DFT results

- aluminium, (110) slab, 5.7 Å thick film: WC surface energy 1.01 J/m²; vs lab value: Al (Fm-3m): mean surface energy 0.98 J/m²
- CGeSi2 (I-42d, No. 122), (110) slab, 5.3 Å thick film: DFT (r2SCAN) work function 4.88 eV